DFT results

r2SCAN+rVV10 predicts that BiSb4S8 (F-43m) has an enthalpy of formation of -0.2 eV/atom.

r2SCAN predicts that AlAu<sub>4</sub> (I4/m) has a shear modulus μ of 15.1 GPa, an elastic modulus of 43.6 GPa, a negative ratio of transverse to axial strain of 0.44, a crystallographic density D<sub>x</sub> of 15.9 g/cm^3, an inverse volume compressibility of 129 GPa and a universal anisotropy index A^U of 13. Measurements on AlAu4 (cubic) find a density of 16.38 g/cm³ (X-ray density from lattice constant).

r2SCAN gives BaAg6In4 (P-6) an average volume per atom of 23 Å^3/atom.

r2SCAN+rVV10 predicts that C<sub>12</sub>H<sub>12</sub>N<sub>2</sub>O<sub>2</sub>S (P-1) has a formation energy relative to the convex hull of 172 meV per atom, an energy of cohesion of 4.98 eV/atom and a crystallographic density D<sub>x</sub> of 1.51 g/cm^3.

r2SCAN predicts that ZrSnO4 (I-4m2) has an average atomic basin volume of zirconium from Bader analysis of 10.6 Å3, an average atomic basin volume of tin from Bader analysis of 10.3 Å3 and an average atomic basin volume of oxygen from Bader analysis of 15.9 Å3.

r2SCAN+U gives TlCo2PaO6 (Cmcm) a n(Tl 6s) per atom summed over filled states of 1.9, a centre of gravity of the occupied Tl 6s states with respect to the top of the valence band of -3.11 eV, a n(Tl 6p) per atom summed over filled states of 0.5, a centre of gravity of the occupied Tl 6p states with respect to the top of the valence band of -2.38 eV, a n(Co 3d) per atom summed over filled states of 6.8 and a centre of gravity of the occupied Co 3d states with respect to the top of the valence band of -4.11 eV.

r2SCAN gives Ag<sub>2</sub>BiS<sub>3</sub> (P-1) (remark: metallic, and in good metals electrons carry most of the heat) a bulk-to-shear modulus ratio of 2.50, a longitudinal speed of sound of 3.09 km s⁻¹, a shear-wave speed c<sub>s</sub> of 1.58 km s⁻¹, a mean sound velocity v<sub>m</sub> of 1.77 km s⁻¹, a Debye temperature θ<sub>D</sub> of 190 K and a glass limit of κ<sub>lat</sub> of 0.45 W m⁻¹ K⁻¹.

r2SCAN gives AgGa<sub>6</sub>Y (P4/mmm) an yttrium 4d density of states at the Fermi energy per eV per yttrium atom of 0.27, a silver 4d density of states at the Fermi energy per eV per silver atom of 0.020, a gallium 4s density of states at the Fermi energy per eV per gallium atom of 0.050 and a gallium 4p density of states at the Fermi energy per eV per gallium atom of 0.12.

r2SCAN+rVV10 gives C<sub>16</sub>H<sub>20</sub>Cl<sub>2</sub>NiO<sub>10</sub> (P-1) a local magnetic moment on Ni of 1.69 Bohr magnetons.

r2SCAN predicts that Au<sub>2</sub>SnZn (Pmmn) has a density of states at the Fermi level with spin-orbit coupling of 0.33 per eV per atom.

r2SCAN gives Au<sub>3</sub>CuGa (P-1) a shear modulus μ of 19.0 GPa, an elastic modulus of 54.6 GPa, a negative ratio of transverse to axial strain of 0.43, a crystallographic density D<sub>x</sub> of 15.1 g/cm^3, an inverse volume compressibility of 139 GPa and a universal anisotropy index A^U of 3.7.

r2SCAN predicts that Ba<sub>2</sub>F<sub>6</sub>Zn (Cmce) has a 11 component of the elastic stiffness tensor in Voigt notation of 95.5 GPa, a 12 component of the elastic stiffness tensor in Voigt notation of 57.2 GPa, a 13 component of the elastic stiffness tensor in Voigt notation of 57.1 GPa, a 22 component of the elastic stiffness tensor in Voigt notation of 102 GPa, a 23 component of the elastic stiffness tensor in Voigt notation of 51.6 GPa and a 33 component of the elastic stiffness tensor in Voigt notation of 101 GPa.

r2SCAN shifted to the HSE06 gap predicts that Ag<sub>5</sub>MgO<sub>6</sub>Sb (P-31c) has a computed excess of the optical onset over the energy gap of 1.06 eV, a direct optical absorption onset E<sub>onset</sub> at 10 μm⁻¹ of 2.47 eV, an α<sub>direct</sub> at λ = 589 nm of 0.65 per μm and an ideal PCE at 0.5 μm absorber thickness (direct transitions only) of 9.8 %.

r2SCAN+U gives BiFeMg<sub>2</sub>O<sub>6</sub> (R3) a n(Bi 6s) per atom summed over filled states of 1.0, a centre of gravity of the occupied Bi 6s states with respect to the top of the valence band of -9.06 eV, a n(Bi 6p) per atom summed over filled states of 1.1, a centre of gravity of the occupied Bi 6p states with respect to the top of the valence band of -4.17 eV, a n(Fe 3d) per atom summed over filled states of 5.6 and a centre of gravity of the occupied Fe 3d states with respect to the top of the valence band of -5.52 eV.

r2SCAN gives the 119Sn Mössbauer parameters of Al<sub>3</sub>RuSc<sub>3</sub>Sn<sub>2</sub> (P-62m) a δ<sub>IS</sub> (Sn, rel. to CaSnO<sub>3</sub> or SnO<sub>2</sub>) of 1.73 mm/s, a Sn quadrupole splitting of 0.66 mm/s, an EFG tensor eigenvalue V<sub>zz</sub> for Sn of -7.98 ×10²¹ V/m² and a (V<sub>xx</sub> − V<sub>yy</sub>)/V<sub>zz</sub> at the Sn site of 0.00.

r2SCAN shifted to the HSE06 gap predicts that Cu2Al6O5(BO3)4 (Cm) has a static refractive index n(0) of 1.59, a high-frequency dielectric constant of 2.53, a real refractive index (589 nm) of 1.61, an optical birefringence (λ → ∞) of 0.045, a 589 nm birefringence of 0.053 and an Abbe number (ν<sub>d</sub>) of 49.

r2SCAN gives Y3S4 (Cmmm) an unscreened plasma frequency of 3.71 eV, a root mean square (RMS) electron velocity on the Fermi surface of 7.44 ×10⁵ m/s, a product of resistivity and mean free path of 27.0 ×10⁻¹⁶ Ω m², a plasma frequency along the direction where it is lowest of 3.14 eV, a max. plasma freq. of 4.01 eV and a ρ × λ (best axis) of 24.2 ×10⁻¹⁶ Ω m².

r2SCAN+rVV10 predicts that C<sub>30</sub>H<sub>30</sub>CoN<sub>4</sub>O<sub>10</sub> (P-1) has an enthalpy of formation of -0.2 eV/atom.

HSE06 predicts that F<sub>2</sub>S<sub>3</sub>SnSr<sub>2</sub> (Pnma) has a computed E<sub>g</sub> of 3.2 eV. Measurements on F2S3SnSr2 (orthorhombic) find a band gap of 3.06 eV.

r2SCAN + SOC predicts that Fe<sub>6</sub>MgSc<sub>12</sub> (Im-3) has an orbital magnetic moment of iron with spins along the a axis of 0.037 Bohr magnetons.

r2SCAN gives Cu<sub>6</sub>GaZn<sub>5</sub> (Cmmm) an abs. cross section per particle volume (small sphere in water, 400–700 nm) of 22 μm²/μm³ and an abs. cross section per particle volume (small sphere in water, 700–1350 nm) of 0.79 μm²/μm³.

r2SCAN gives Ba<sub>4</sub>Ir<sub>3</sub>O<sub>12</sub>Ti (R-3m) a resistivity × MFP, worst axis of 71.1 ×10⁻¹⁶ Ω m² and a current spin polarization of -39 %.

r2SCAN+rVV10 gives K4HgSb2 (R-3m) an ab-plane effective electron mass of 0.35 mₑ and an effective electron mass in the c direction of 0.20 mₑ.

r2SCAN+U+rVV10 gives LiMoBr6 (C2/m) an average volume per atom of 28 Å^3/atom.